DFT results

## HZO (Pc), Sc-La pair (Sc$_\text{Hf}$–La$_\text{Zr}$), polar orthorhombic phase, Hf and Zr in alternate (001) planes, charge -1, spin 1/2, about C1 symmetry, nucleus: O with 1 Zr at 2.11 Å, 2 Hf at 2.13 to 2.25 Å and 1 La at 2.46 Å, 4.68 Å from the atom with the most spin
HSE06 results
remark: this charge is never the stable one
isotropic part of the ¹⁷O hyperfine tensor: -3.37 MHz
electron–nuclear dipolar coupling constant T for ¹⁷O (A∥ = A$_{iso}$ + 2T): -2.40 MHz
quadrupolar coupling constant χ of oxygen-17: -1.57 MHz
η$_{Q}$: 0.76
net unpaired spin inside the atomic Voronoi polyhedron: 0.013 electrons
l = 0 projected spin population in the atom's PAW sphere: 0.001 electrons

## a-InGaZnO (In:Ga:Zn = 1:2:1), O atom (bonded to 2 Ga and 1 Zn; to 1 In, 2 Ga and 1 Zn without the defect; 2.84 Å from the defect) at interstitial H (charge +1; as a hydroxyl; nearest metals Ga at 2.5 Å, Zn at 2.5 Å, Zn at 2.6 Å, In at 2.8 Å and Ga at 3.0 Å)
r2SCAN results
remark: such values missed their lab check; a learned potential made the glass
oxygen-17 quadrupolar coupling C_Q: 4.03 MHz
asymmetry parameter η of the electric field gradient tensor: 0.39

## Ga on Si's site near the interface of SiO2 on the polar faces of Al0.25Ga0.75N, 3.7 Å into the amorphous SiO2 from interface 1, the metal face, (0001), of Al0.25Ga0.75N against SiO2, at a site bonded to 4 O
HSE06 results
remark: one site in one model; shallow levels aren't counted
sole stable charge state within the Al$_{0.25}$Ga$_{0.75}$N band gap: -1 e

## bilayer of GaSe-type Ga2SSe (Se-Ga-Ga-S from the bottom) on GaS with its upper layer shifted 5/6 of the cell's long diagonal from AbbA AbbA stacking, sites lettered from the bottom, anions in capitals, strained to a common lattice, AbbA BccB is at 1/3
r2SCAN+rVV10 results
remark: not checked against measurements
sliding energy measured from the AbbA BccB registry: 36.72 meV per unit cell
vdW gap d$_{vdW}$ (atomic plane to atomic plane): 3.614 Å
dipole potential step (upper vacuum relative to lower vacuum): -222.7 mV